Task: estimate the r²SCAN result for Pt5Zn2Ge (Pbam, orthorhombic).
Answer: formation energy per atom -0.5 eV/atom